Computed values

1. C2H4 adsorbed on Al-terminated D023-ZrAl3(110): detailed balance with unit sticking on RPBE//rev-vdW-DF2 (remark: the same calculation in rev-vdW-DF2 missed its lab check on binding energies) log10 of the rate constant for desorption in s⁻¹ at 200 °C 11.2, log10 of the rate constant for desorption in s⁻¹ at 300 °C 12.1, log10 of the rate constant for desorption in s⁻¹ at 400 °C 12.8
2. Al(Me-amd)(CH3)2 adsorbed on Al/Ir-terminated IrAl(110), Me-amd: N,N'-dimethylacetamidinate: detailed balance with unit sticking on optB88-vdW//rev-vdW-DF2 (remark: the same calculation in rev-vdW-DF2 missed its lab check on binding energies) log10 of the rate constant for desorption in s⁻¹ at 200 °C 0.8
3. AlCl₂I adsorbed on the Al/Cu-terminated (001) surface of η2-CuAl, indexed with b < c < a: detailed balance with unit sticking on rev-vdW-DF2 (remark: this method missed its lab check on binding energies) log10 of the rate constant for desorption in s⁻¹ at 200 °C -6.2, log10 of the rate constant for desorption in s⁻¹ at 300 °C -2.2, log10 of the rate constant for desorption in s⁻¹ at 400 °C 0.7
4. cyclo[C(CO)CHCHCHCH] adsorbed on Ir(100): detailed balance with unit sticking on optB88-vdW//rev-vdW-DF2 (remark: the same calculation in rev-vdW-DF2 missed its lab check on binding energies) log10 of the rate constant for desorption in s⁻¹ at 200 °C -22.3, log10 of the rate constant for desorption in s⁻¹ at 300 °C -15.1, log10 of the rate constant for desorption in s⁻¹ at 400 °C -10.1
5. CH₃C(O)CHCCH₂ on Al/Ru-terminated RuAl(110): detailed balance with unit sticking on RPBE//rev-vdW-DF2 (remark: the same calculation in rev-vdW-DF2 missed its lab check on binding energies) log10 of the rate constant for desorption in s⁻¹ at 200 °C 1.6, log10 of the rate constant for desorption in s⁻¹ at 300 °C 4.7, log10 of the rate constant for desorption in s⁻¹ at 400 °C 6.9
6. HfF4 adsorbed on Si-terminated HfSi(210) (axes b < c < a): detailed balance with unit sticking on rev-vdW-DF2 (remark: this method missed its lab check on binding energies) log10 of the rate constant for desorption in s⁻¹ at 200 °C -6.0, log10 of the rate constant for desorption in s⁻¹ at 300 °C -2.0, log10 of the rate constant for desorption in s⁻¹ at 400 °C 0.8
7. Ti(N(CH3)2)2Cl2 adsorbed on Si-terminated C49-TiSi2(021) (axes a < c < b): detailed balance with unit sticking on rev-vdW-DF2 (remark: this method missed its lab check on binding energies; some starts fell apart, so it may be short-lived) log10 of the rate constant for desorption in s⁻¹ at 200 °C 4.0, log10 of the rate constant for desorption in s⁻¹ at 300 °C 6.9, log10 of the rate constant for desorption in s⁻¹ at 400 °C 8.9
8. Al(N(CH3)2)I2 adsorbed on Al/Cu-terminated θ-CuAl2(101): detailed balance with unit sticking on RPBE//rev-vdW-DF2 (remark: the same calculation in rev-vdW-DF2 missed its lab check on binding energies) log10 of the rate constant for desorption in s⁻¹ at 200 °C 9.2, log10 of the rate constant for desorption in s⁻¹ at 300 °C 10.8, log10 of the rate constant for desorption in s⁻¹ at 400 °C 11.8
9. Al(CH3CH(CH2)CH3)2(iPr-amd) adsorbed on Al-terminated Ni2Al3(10-11), iPr-amd: N,N'-diisopropylacetamidinate: detailed balance with unit sticking on rev-vdW-DF2 (remark: this method missed its lab check on binding energies; some starts fell apart, so it may be short-lived) log10 of the rate constant for desorption in s⁻¹ at 200 °C 4.9, log10 of the rate constant for desorption in s⁻¹ at 300 °C 7.8, log10 of the rate constant for desorption in s⁻¹ at 400 °C 9.9
10. AlI* on Al-terminated NiAl(100): detailed balance with unit sticking on r²SCAN+rVV10//rev-vdW-DF2 (remark: the same calculation in rev-vdW-DF2 missed its lab check on binding energies) log10 of the rate constant for desorption in s⁻¹ at 200 °C -16.8, log10 of the rate constant for desorption in s⁻¹ at 300 °C -11.1, log10 of the rate constant for desorption in s⁻¹ at 400 °C -7.1
11. SiCl3N(C(CH3)(NCH(CH3)2))(CH(CH3)2) adsorbed on Ni/Si-terminated NiSi(010) (axes b < a < c): detailed balance with unit sticking on r²SCAN+rVV10//rev-vdW-DF2 (remark: the same calculation in rev-vdW-DF2 missed its lab check on binding energies; a lower, chelated state may have been missed) log10 of the rate constant for desorption in s⁻¹ at 200 °C 2.7, log10 of the rate constant for desorption in s⁻¹ at 300 °C 5.7, log10 of the rate constant for desorption in s⁻¹ at 400 °C 7.8
12. SiH₃CH₃* on the Si-terminated hexagonal MoSi₂(101̄1) surface: detailed balance with unit sticking on r²SCAN+rVV10//rev-vdW-DF2 (remark: the same calculation in rev-vdW-DF2 missed its lab check on binding energies) log10 of the rate constant for desorption in s⁻¹ at 200 °C 11.8, log10 of the rate constant for desorption in s⁻¹ at 300 °C 12.2, log10 of the rate constant for desorption in s⁻¹ at 400 °C 12.5
13. AlCl(ads) on Rh(100): detailed balance with unit sticking on rev-vdW-DF2 (remark: this method missed its lab check on binding energies) log10 of the rate constant for desorption in s⁻¹ at 200 °C -23.6, log10 of the rate constant for desorption in s⁻¹ at 300 °C -16.8, log10 of the rate constant for desorption in s⁻¹ at 400 °C -12.0
14. TiF₃ on Si/Ti-terminated Ti₅Si₃(0001): detailed balance with unit sticking on rev-vdW-DF2 (remark: this method missed its lab check on binding energies; the program warned about an electronic state) log10 of the rate constant for desorption in s⁻¹ at 200 °C -19.1, log10 of the rate constant for desorption in s⁻¹ at 300 °C -12.7, log10 of the rate constant for desorption in s⁻¹ at 400 °C -8.2